DFT results

r²SCAN+rVV10 run on low-cristobalite SiO₂(101) carrying 4.9 single (Q³) SiOH groups per 100 Å², reaction O-GeF3* + H2O → O-GeF2(OH)* + HF (co-reactant's ligand exchange; following O-H* + GeF4 → O-GeF3* + HF; the grafted Ge is bonded to one O of the surface), slab area 1.63 nm² per cell finished: highest occupied level of the slab relative to the vacuum level before the reaction = -8.31 eV, energy of the slab's lowest unoccupied state relative to the vacuum level before reaction = -2.73 eV, μz(TS) − μz(initial surface) per cell with z pointing out of the surface = -0.43 e Å